First-principles data

When rhombohedral AsSe8Ti6 [R-3] is calculated with r2SCAN, the density is 5.03 g/cm³, the energy above competing phases is 81 meV/atom, the cohesive energy is 4.65 eV/atom and the states at Fermi level is 0.51 per eV per atom. We ran r2SCAN+rVV10 on CaB2C2 [Cmce] and found that its density is 2.55 g/cm³, its energy above competing phases is 49 meV/atom and its cohesive energy is 6.44 eV/atom. We ran r2SCAN on rhombohedral AlCu5O4 [R-3m] and found that its density is 5.95 g/cm³, its energy above competing phases is 49 meV/atom and its cohesive energy is 4.62 eV/atom. We ran r2SCAN on monoclinic CVZn [C2/m] and found that its density is 6.55 g/cm³, its energy above competing phases is 81 meV/atom, its cohesive energy is 4.91 eV/atom and its states at Fermi level is 0.44 per eV per atom. Experiment gives MnAlGe (P4/nmm) a density of 5.65 g/cm³ (tetragonal). When Cu2Sb-type manganese aluminum germanide [P4/nmm] is calculated with PBEsol, the density is 5.95 g/cm³, the energy above competing phases is 21 meV/atom and the states at Fermi level is 0.60 per eV per atom. We ran r2SCAN on orthorhombic CMoV [Pca2_1] and found that its density is 7.60 g/cm³, its energy above competing phases is 42 meV/atom, its cohesive energy is 6.36 eV/atom and its states at Fermi level is 0.60 per eV per atom. When orthorhombic Cs3FeI5 [Pma2] is calculated with r2SCAN+U+rVV10, the density is 4.56 g/cm³ and the energy above competing phases is 60 meV/atom. We ran r2SCAN on monoclinic N4Ti2Zn3 [Cm] and found that its density is 5.18 g/cm³, its energy above competing phases is 30 meV/atom, its cohesive energy is 4.58 eV/atom and its states at Fermi level is 0.05 per eV per atom. Experiment gives CuNi2S4 (Fd-3m) a density of 4.76 g/cm³ (fletcherite). We ran r2SCAN on spinel CuNi2S4 and found that its density is 4.72 g/cm³, its energy above competing phases is -12 meV/atom, its cohesive energy is 4.01 eV/atom and its states at Fermi level is 0.41 per eV per atom. When cubic HfSb [P2_13] is calculated with PBEsol, the density is 11.59 g/cm³, the energy above competing phases is -111 meV/atom and the states at Fermi level is 0.41 per eV per atom. We ran r2SCAN+U on triclinic O6ScV3 [P1] and found that its density is 4.64 g/cm³. When rhombohedral S3ScTm [R3c] is calculated with r2SCAN, the density is 4.56 g/cm³ and the energy above competing phases is 36 meV/atom. We ran r2SCAN+rVV10 on orthorhombic Mg2NiP2 [Cmmm] and found that its density is 3.46 g/cm³, its energy above competing phases is 250 meV/atom, its cohesive energy is 3.59 eV/atom and its states at Fermi level is 0.20 per eV per atom. We ran r2SCAN on orthorhombic Cu2Ge2RhSi2Ti2 [Pnma] (no spin) and found that its density is 6.66 g/cm³, its cohesive energy is 4.84 eV/atom and its states at Fermi level is 0.305 per eV per atom. We ran r2SCAN on tetragonal Co11Cr5Ga8 [P-42m] and found that its density is 8.60 g/cm³, its energy above competing phases is 41 meV/atom, its cohesive energy is 3.92 eV/atom and its states at Fermi level is 0.44 per eV per atom. When hexagonal N3VW [P6_3mc] is calculated with r2SCAN, the density is 8.46 g/cm³, the energy above competing phases is 435 meV/atom, the cohesive energy is 5.79 eV/atom and the states at Fermi level is 0.36 per eV per atom. When tetragonal Bi2Co2O5 [I4/mmm] is calculated with r2SCAN+U+rVV10, the density is 8.03 g/cm³ and the energy above competing phases is 229 meV/atom. We ran r2SCAN on triclinic Ag2MgO2 [P-1] and found that its density is 6.43 g/cm³, its energy above competing phases is 61 meV/atom and its cohesive energy is 3.84 eV/atom. When orthorhombic CuO3Ru [Cmmm] is calculated with r2SCAN, the density is 6.49 g/cm³, the energy above competing phases is 99 meV/atom, the cohesive energy is 4.67 eV/atom and the states at Fermi level is 0.26 per eV per atom. When orthorhombic La2N2S2Si [C222_1] is calculated with r2SCAN+rVV10, the density is 4.86 g/cm³, the energy above competing phases is 178 meV/atom, the cohesive energy is 6.03 eV/atom and the states at Fermi level is 0.19 per eV per atom. When monoclinic GeS7TaW [Pm] is calculated with r2SCAN+rVV10, the density is 5.30 g/cm³, the energy above competing phases is 45 meV/atom, the cohesive energy is 4.97 eV/atom and the states at Fermi level is 0.02 per eV per atom. When monoclinic GaLuO [P2_1/c] is calculated with r2SCAN, the density is 9.03 g/cm³, the energy above competing phases is 70 meV/atom, the cohesive energy is 5.63 eV/atom and the states at Fermi level is 0.11 per eV per atom. We ran LAK on orthorhombic Na2P3Rb3Si [Ibam] and found that its density is 2.86 g/cm³ and its energy above competing phases is 16 meV/atom. We ran r2SCAN+rVV10 on monoclinic AgO6PSc2 [P2_1] and found that its density is 4.61 g/cm³, its energy above competing phases is 118 meV/atom and its cohesive energy is 6.05 eV/atom. When orthorhombic AsFTe [Cmc2_1] is calculated with r2SCAN+rVV10, the density is 5.38 g/cm³, the energy above competing phases is 127 meV/atom and the cohesive energy is 3.05 eV/atom. We ran PBEsol on LiFe3Al4 [I4/mmm] and found that its density is 4.95 g/cm³, its energy above competing phases is 28 meV/atom and its states at Fermi level is 0.80 per eV per atom. We ran r2SCAN on rhombohedral Hf3MoN6 [R3] and found that its density is 9.70 g/cm³, its energy above competing phases is 109 meV/atom and its cohesive energy is 6.68 eV/atom. When orthorhombic Ge2SiSr2 [Cmmm] is calculated with r2SCAN, the density is 4.16 g/cm³, the cohesive energy is 3.77 eV/atom and the states at Fermi level is 0.281 per eV per atom. We ran r2SCAN on tetragonal Co3Ni4Pt [P4/mmm] and found that its density is 11.09 g/cm³, its energy above competing phases is 35 meV/atom, its cohesive energy is 4.84 eV/atom and its states at Fermi level is 0.75 per eV per atom. We ran r2SCAN+rVV10 on AgSbTe [P21/c] and found that its density is 7.12 g/cm³, its energy above competing phases is 38 meV/atom, its cohesive energy is 2.86 eV/atom and its states at Fermi level is 0.02 per eV per atom. When Sc2Mn7 [P1] is calculated with r2SCAN, the density is 5.35 g/cm³, the cohesive energy is 3.48 eV/atom and the states at Fermi level is 0.343 per eV per atom. We ran r2SCAN on monoclinic N5Sc2TaZr [C2/m] (no spin) and found that its density is 6.39 g/cm³ and its cohesive energy is 6.83 eV/atom.